crystal	space group	theory	remark	La2OSe2–La2OS2 mixing energy (P21/c endmembers as reference) [meV atom⁻¹]
La8O4Se3S5	P1	PBEsol+D3(BJ)	doubtful: it includes the strain energy of another functional's geometry	10.29